DFT results

formula & space group & system & method & remark & result \\
\hline
Ga2STe2 & Imm2 & +1.5% biaxial strain in the (100) plane & optB88-vdW & - & hole eff. mass (directional harmonic avg.) 0.441 mₑ \\
Tl2BaCd2Se4 & C2/m & - & vdW-DF-cx & - & hole eff. mass (directional harmonic avg.) 0.826 mₑ \\
AgAs2BiSe6 & - & sheet, on the lattice of AgP2BiSe6 & LDA & - & hole eff. mass (directional harmonic avg.) 0.197 mₑ \\
C$_{14}$H$_{12}$O$_8$S$_4$ & #2 & uniaxial [100] strain of +3.6% & LDA & - & hole eff. mass (directional harmonic avg.) 2.325 mₑ \\
Al$_3$GaIn$_6$P$_{10}$ & #6 & - & GGA-PBEsol & - & hole eff. mass (directional harmonic avg.) 0.213 mₑ \\
Al4S4SeTe & C2/m & - & LDA & - & hole eff. mass (directional harmonic avg.) 0.952 mₑ \\
BiCa$_2$KO$_5$ & #71 & - & TASK & doubtful & hole eff. mass (directional harmonic avg.) 2.182 mₑ \\
NiOs$_2$PdSn$_4$Ta$_4$ & #82 & - & r²SCAN+rVV10 & doubtful & hole eff. mass (directional harmonic avg.) 0.458 mₑ \\
BeMg$_3$S$_2$Se$_2$ & #160 & under biaxial strain of -2.25% in the (10$\bar{1}$0) plane & GGA-PBEsol & - & hole eff. mass (directional harmonic avg.) 0.577 mₑ; energy difference ΔE with respect to the unstrained lattice 5.910 meV atom⁻¹; mean in-plane stress σ$_∥$ (positive = tensile) -1.783 GPa \\
C$_8$H$_{12}$O$_4$ & #2 & - & r²SCAN+D3(BJ) & doubtful & hole eff. mass (directional harmonic avg.) 2.445 mₑ \\
C$_4$H$_{10}$N$_2$O$_4$ & #19 & under biaxial strain of -1.5% in the (001) plane & rVV10 & - & hole eff. mass (directional harmonic avg.) 4.747 mₑ; energy difference ΔE with respect to the unstrained lattice 0.527 meV atom⁻¹; mean in-plane stress σ$_∥$ (positive = tensile) -0.703 GPa \\
Mg$_6$SeTe$_5$ & #12 & uniaxial [010] strain of -2.4% & GGA-PBEsol & - & hole eff. mass (directional harmonic avg.) 0.302 mₑ; energy difference ΔE with respect to the unstrained lattice 3.918 meV atom⁻¹; stress along the uniaxial loading direction (positive for tension) -2.123 GPa \\
Cd$_4$Mg$_3$S$_2$Te$_6$Zn & #8 & +1.5% shear, axes [010] and [100] & r²SCAN & - & hole eff. mass (directional harmonic avg.) 0.353 mₑ; energy difference ΔE with respect to the unstrained lattice 0.280 meV atom⁻¹; shear stress component 0.193 GPa \\
monoclinic WO3 & P21/c & - & r²SCAN & doubtful & hole eff. mass (directional harmonic avg.) 1.758 mₑ \\
ordered In$_{0.5}$Ga$_{0.5}$N & #26 & - & LDA & - & hole eff. mass (directional harmonic avg.) 0.208 mₑ \\
KAlTe2 & P42/m & -1.5% biaxial strain in the (001) plane & GGA-PBEsol & - & hole eff. mass (directional harmonic avg.) 0.827 mₑ; energy difference ΔE with respect to the unstrained lattice 1.342 meV atom⁻¹; mean in-plane stress σ$_∥$ (positive = tensile) -0.222 GPa \\
Mg2HfZrN4 & P2/m & +1% biaxial strain in the (001) plane & rev-vdW-DF2 & - & hole eff. mass (directional harmonic avg.) 0.499 mₑ \\
GeMgO$_3$ & #155 & - & r²SCAN & doubtful & hole eff. mass (directional harmonic avg.) 2.596 mₑ \\
Al$_7$P$_6$Sb & #8 & - & r²SCAN & - & hole eff. mass (directional harmonic avg.) 0.359 mₑ \\
Se$_2$Sr$_2$Te & #139 & - & LDA & - & hole eff. mass (directional harmonic avg.) 0.554 mₑ; 50th-percentile optical transition energy 3.716 eV \\
AgCs$_3$K$_2$Sb$_2$ & #166 & (10$\bar{1}$0) in-plane biaxial strain of -3.6%, no out-of-plane cell relaxation & GGA-PBEsol & doubtful & hole eff. mass (directional harmonic avg.) 0.948 mₑ \\
CS$_2$ & #60 & - & MGGAC & - & hole eff. mass (directional harmonic avg.) 1.517 mₑ \\
β-O & - & under biaxial strain of +1% in the (0001) plane & HSEsol & doubtful & hole eff. mass (directional harmonic avg.) 4.938 mₑ \\
GdAsO4 & I41/a & - & r²SCAN & - & hole eff. mass (directional harmonic avg.) 2.087 mₑ; maximum spin magnetic moment on a single atom 6.943 μ_B \\
wolframite-type GaO$_4$Ta & #13 & under biaxial strain of +2% in the (001) plane & HSE & doubtful & hole eff. mass (directional harmonic avg.) 1.388 mₑ \\
BiO$_6$Sc$_3$ & #148 & - & TASK & doubtful & hole eff. mass (directional harmonic avg.) 1.887 mₑ \\
C$_{16}$H$_{12}$Se$_2$ & #4 & - & r²SCAN+D3(BJ)-ATM & - & hole eff. mass (directional harmonic avg.) 3.719 mₑ \\
C$_4$FeO$_4$ & #72 & uniaxial [100] strain of +2% & rev-vdW-DF2 & - & hole eff. mass (directional harmonic avg.) 2.440 mₑ; energy difference ΔE with respect to the unstrained lattice 0.060 meV atom⁻¹; stress along the uniaxial loading direction (positive for tension) 0.354 GPa \\
C$_{12}$H$_{32}$N$_2$S$_9$ & #5 & - & HSE06+D3(BJ) & doubtful & hole eff. mass (directional harmonic avg.) 8.260 mₑ \\
Rb4ZrTiAs4 & I222 & - & LDA & - & hole eff. mass (directional harmonic avg.) 0.308 mₑ \\
CaClCsO$_6$Sr & #146 & - & r²SCAN & doubtful & hole eff. mass (directional harmonic avg.) 4.650 mₑ \\
S$_4$ScTl$_2$Y & #10 & - & mBJ & - & hole eff. mass (directional harmonic avg.) 0.391 mₑ \\